Calculated properties

PET-MAD-S 1.6+D3(BJ) (machine-learned potential) run on ZnSiN2 [R3m] finished: volume per atom = 10.3 Å^3/atom
HSE06@PBE run on cesium telluride [Fdd2] finished: calculated minimum direct energy gap = 2.894 eV [observed: Cs2Te (Pnma): band gap 3.3 eV]